DFT results

Crystal; Case; Theory; Remark; Lower bound on log10 of the ratio of uptake rates, Cu(100) to SiO₂, at 150 °C; Lower bound on log10 of the ratio of uptake rates, Cu(100) to SiO₂, at 250 °C; Upper limit of log10 of the uptake rate on Cu(100) over that on SiO₂ at 150 °C; Upper limit of log10 of the uptake rate on Cu(100) over that on SiO₂ at 250 °C
clean Cu(100) compared with amorphous SiO₂ with an OH density of 4.1 nm⁻²; "initial uptake of HfCl4 after the inhibitor (dimethylamino)trimethylsilane (100 Pa; a layer with a one-molecule gap in each cell wherever it stays), gas-phase precursor at a pressure of 10 Pa"; transition-state theory on optB88-vdW//r²SCAN+rVV10 (no better than guessing on published processes); "r2SCAN+rVV10 missed its lab check on sticking probabilities; first steps on ideal surfaces, not a film's selectivity; one patch of a glass that a learned potential made; the limits are for a further step that takes 1 s or no time; the slab has a lower form; this approach missed its lab check on selectivity; uptake on Cu(100) is rough; uptake on SiO2 may be too high"; -5.5; -6.8; 0.4; 1.0